Calculated properties

GeSbZr in #129 | HSE06 with spin-orbit coupling | HSE06 energy gap without minus with spin-orbit interaction 0.00 eV
rock-salt lanthanum antimonide in #225 | HSE06 with spin-orbit coupling | HSE06 energy gap without minus with spin-orbit interaction 0.00 eV | HSE06 band gap without SOC 0.00 eV